In₂Ga₂As₃P (No. 5)
functional: WC
remark: doubtful: it includes the strain energy of another functional's geometry
energy of mixing from InGaP2 and InGaAs2 in the I-42d structure: 3.101 meV/atom

In₂Ga₂AsP₃ (No. 5)
functional: r²SCAN+D3(BJ)
energy of mixing from InGaP2 and InGaAs2 in the I-42d structure: 3.175 meV/atom